DFT results

| Compound | Case | Theory | Minimum Al(molecule)–Cu(surface) distance [Å] | Minimum Cl(molecule)–Cu(surface) distance [Å] | Maximum Al-Cl bond strain in the molecule on adsorption [%] | net Bader charge of the adsorbed molecule [e] |
|---|---|---|---|---|---|---|
| bare copper(111) | AlCl3 adsorbed, surface cell area 0.88 nm² | r²SCAN+rVV10 | 2.48 | 2.54 | 6 | -0.02 |